DFT results

RPBE ΔSCF on r2SCAN+rVV10 geometries predicts that a surface Pd atom (bonded to H and 9 Pd; 0.1 Å above the adsorbate-free surface's top heavy atom; one of 2 alike) beside reacted SiHCl3 (split into Cl3Si (on Pd) and H (on Pd)) on bare Pd(111) (coverage 0.95 per nm²) (remark: its lab check passed, but had no case like this; other products may be lower) has a Pd 3d5/2 BE (vs. E_F, one-point calibration to experiment) of 335.06 eV and a ΔE_B(Pd 3d5/2) relative to the substrate line of -0.03 eV.
r2SCAN+rVV10 predicts that the band of the scissor of CH2 bonded to Al and C (2 modes per cell) at the reacting site after the step O-H* + AlEt3 → O-AlEt2* + C2H6 on OH-covered monoclinic HfO₂(1̄11) (2.3 terminal OH nm⁻², 2.3 bridging OH nm⁻²) (1.3 nm² cell) (remark: such values missed their lab check in r2SCAN+rVV10; the product may have lower forms) has an ω_harm (intensity-weighted mean) of 1434 cm-1 and a harmonic wavenumber ν̃ of the deuterated analogue (D instead of H) of 1048 cm-1.
r2SCAN+rVV10 gives the etch step (*O)3Si(NH2) + HF(g) → (*O)2SiF(NH2) + *OH (HF breaking the Si-O back bond) on α-cristobalite SiO₂(101) with a surface NH₂ density of 4.9 nm⁻² (1.63 nm² cell) (remark: this method missed its lab check on barriers; a higher saddle may lie on the way; the saddle covers only a later part of the step; the saddle covers only part of the step; the surface is metastable, as it has a lower form) an activation energy of the reverse reaction of 0.60 eV.
LAK with a full core hole on r2SCAN geometries gives an O atom (of a hydroxyl; neighbours Ga at 1.87 Å (which has 4 O), In at 2.17 Å (6 O); H at 1.016 Å; 1.02 Å from the defect) at interstitial H (charge +1; as a hydroxyl; nearest metals Ga at 2.3 Å, In at 2.5 Å, Ga at 2.7 Å, Ga at 2.8 Å and In at 3.1 Å) in amorphous indium-gallium oxide (1:2 In:Ga) (1 eV broadening, energy scale calibrated to ZnO's measured peak) (remark: such values missed their lab check; a learned potential made the glass) a leading-edge position of the O K-edge XAS at σ_abs = 0.25 Mb of 533.73 eV, an E_centroid (O K-edge XAS, 528–548 eV) of 539.52 eV, a 1st peak energy in O K-XANES (of 2 peaks) of 535.2 eV and a position of the 2nd of 2 oxygen K-edge absorption peaks of 539.6 eV.
r2SCAN+rVV10 gives Nb_4 cluster on the clean NiAl(110) surface (lowest heaped or upright form) a shortest intracluster Nb–Nb distance of 2.44 angstrom, a d_min to surface Ni of 2.49 angstrom, a net Bader charge of the cluster of 0.70 e, a net spin magnetization of the cluster by Hirshfeld partitioning of 0.4 μ_B and a binding energy of the cluster to the surface, relative to the free cluster in the same frozen geometry (positive if bound) of 9.24 eV.
r2SCAN+rVV10 gives 4H-SiC(112̄0) with 0.9 O per nm² adsorbed onto the initially bare surface (1.07 nm² cell) (remark: a rebuilt layer, which a real surface needn't reach; this coverage is unstable against its neighbours, or a lower structure was missed; this method missed its lab check on level shifts) a vacuum level shift relative to the unmodified surface, referenced to the electrostatic potential deep in the slab of -0.06 eV.
RPBE//rev-vdW-DF2 gives HI_ads → H_ads + I_ads on I-precovered Mo(321), with 6.3 × 10^14 I atoms/cm² already on the surface (1.11 nm² cell) (remark: not checked against measurements; an adsorbed state may be short-lived) a reaction energy for separately adsorbed reactants and products of -1.75 eV.
r2SCAN ΔSCF on r2SCAN+rVV10 geometries predicts that a Si atom (bonded to H and 3 N) of intact adsorbed SiH(NMe2)3 on bare GaAs(110) (coverage 0.74 per nm²) (remark: not checked against measurements) has a core-level Si 2p3/2 binding-energy shift relative to Si bonded to H and 3 N in gaseous SiH(NMe2)3 of 0.59 eV, an initial-state part of the Si 2p3/2 shift (relative to Si bonded to H and 3 N in gaseous SiH(NMe2)3) of 1.88 eV and a final-state (screening) part of the Si 2p3/2 shift (relative to Si bonded to H and 3 N in gaseous SiH(NMe2)3) of -1.29 eV.
LAK with a full core hole on r2SCAN geometries gives an O atom (neighbours Ga at 1.87 Å (which has 4 O), Ga at 1.89 Å (4 O), In at 2.13 Å (5 O)) in low-density amorphous InGaZnO₄ (4.75 g/cm³) (defect-free, quenched sample 6, rearranged to a lower form, 1 eV broadening, energy scale calibrated to ZnO's measured peak) (remark: such values missed their lab check; a learned potential made the glass) a leading-edge position of the O K-edge XAS at σ_abs = 0.25 Mb of 532.16 eV, an E_centroid (O K-edge XAS, 528–548 eV) of 538.53 eV and an E_peak of the O K-edge absorption (single peak) of 534.7 eV.
r2SCAN+rVV10 predicts that the etch step F2(g) → F (on a further H) + F (on a further Si), with the surface's N-Si and Si-N and N-H and Si-N parted, which frees HF, with the surface's N-Si, N-Si and N-N formed (the first reaction of F2 near the Si-N back bond (to *NH) of (*N)2(*NH)SiF) on amorphous Si₃N₄ terminated with 4.3 F atoms and 4.3 NH groups per nm² (at a site with one Si that starts bonded to F at 1.59, N at 1.69, N at 1.80 and N at 1.84 Å, 1.16 nm² cell) (remark: its edge-sharing tetrahedra may be unusually reactive; one patch of a glass that a learned potential made; one site of one small amorphous model; other bonds change too; the surface is metastable, as it has a lower form) has a ΔZPE of reaction, from isolated reactants to product of 0.02 eV.
PBEsol predicts that the band of the Mo-Cl stretch of Cl bonded to Mo (one mode per cell) at the reacting site after the step MoO2Cl2 → MoO2Cl* + Cl* on clean Cu(100) (1.0 nm² cell) (remark: not checked against measurements; the product may have lower forms) has an I_IR per cell (E ⊥ surface) of 34 km/mol.
HSE06 predicts that Cr substituting for Si in sinoite (Si₂N₂O) (net spin 1 μB at charge +1 and 2 μB at charge 0) (remark: such energies were too low in their lab check) has a vertical photoluminescence energy for electron capture at charge +1 of 4.97 eV and a vertical hole photoionization energy of the defect in charge state +1 of 1.63 eV.
LC-ωPBE-D3(BJ)/SMD//B3LYP-D4 gives HCl-driven scission of the Ge–O bond of Ge(GeH₃)(OH)₂–OGeH₃, a cluster model of native germanium oxide, in aqueous solution (3 further explicit waters, etchant at 1 mol/L, its parts already together, associative path) (remark: this method missed its lab check) an activation free energy at 25 °C (largest rise from the reactants or any earlier minimum) of 20.4 kJ mol⁻¹ and a base-10 logarithm of the per-bond Eyring rate in s⁻¹ at 25 °C and a pre-associated etchant concentration of 1 mol L⁻¹ of 9.2.
HSE06 predicts that a V_O–2H cluster near the Al₂O₃/4H-SiC(0001) heterointerface (0.8 Å into the amorphous Al2O3 from interface 1, the Si face, (0001), of 4H-SiC against Al2O3) (remark: one site in one model; includes a wider rearrangement of the stack; not checked against measurements) has a binding energy of 2 H relative to free atoms (positive = bound), in charge state 0 before and after of 4.46 eV, a binding energy (positive if bound) relative to 2 free H atoms (Fermi level at mid-gap of 4H-SiC) of 5.03 eV and a binding energy (positive if bound) relative to 2 free H atoms (Fermi level at the CBM of 4H-SiC) of 4.46 eV.
r2SCAN on HSE06 geometries predicts that Ir substituting for Al in alpha-Al₂O₃ (charge -2, spin 1, about C3 symmetry, nucleus: O with 4 Al at 1.80 to 2.08 Å, 4.25 Å from the atom with the most spin, mean of 3 alike) (remark: this charge is never the stable one; in a test radical the isotropic part was over 25% off the all-electron value) has an a_iso(¹⁷O) of -2.57 MHz and a ¹⁷O dipolar hyperfine coupling T (A∥ = a_iso + 2T) of -0.30 MHz.
r2SCAN gives the V_C–B complex in Ta₂AlC [P6₃/mmc] (B next to 6 Ta) (remark: rough, from a coarse k-mesh) a V_rel of 1.0 Å3.